Computed values

According to HSE12s, Ni$_2$AuGa in P4/mmm, #123 has a density of states within about 0.2 eV of the Fermi energy of 0.188 states/eV per atom, a Fermi-surface average of v$_F$ of 4.843 10⁵ m/s, a G$_{Hill}$ of 74.81 GPa, a Hill Young's modulus E$_H$ of 196.5 GPa, an elastic stiffness constant C$_{11}$ of 258.5 GPa and an elastic stiffness constant C$_{12}$ of 118.0 GPa.
At the r2SCAN level, Rb4TlF5 in I4 shows a hole eff. mass (directional harmonic avg.) of 1.691 m_e.
At the r2SCAN level, Ba$_2$AgAuAs$_2$ in P-6m2, #187 shows an E$_f$ of -1.0 eV per atom.
According to r2SCAN, MgCdZnO$_3$ in P-3m1, #164 (uniaxially strained by -3% along [0001], zero transverse strain) (remark: without LO-TO splitting) has a maximum zone-center phonon frequency (no LO-TO splitting) of 631 cm⁻¹.
According to LC-ωPBE, TaAsP in P-1, #2 has a V/N of 16 Å³/atom.
At the r2SCAN level, Ti3Ni2Ga in P4/mmm (on the lattice of Sc3Ni2Ga) shows a bulk resistivity × MFP, directional mean of 12.97 10⁻¹⁶ Ω m², an in-plane ρ$_0$ × λ (⊥ c) of 9.762 10⁻¹⁶ Ω m² and a ρλ product along [001] of 37.90 10⁻¹⁶ Ω m².
According to HSE06, ordered CdSe$_{0.6}$Te$_{0.4}$ in Imm2, #44 has a V/N of 31 Å³/atom.
When unstrained Cu2CdSnS4 (stannite, I-42m) is measured, the band gap is 1.29 eV (direct). At the HSE06 level, stannite-type CCdTS (+3.6% uniaxial deformation along [100]) shows a computed min. direct gap of 1.128 eV, an energy relative to the unstrained structure of 3.840 meV atom⁻¹ and a uniaxial stress σ (positive in tension) of 1.658 GPa.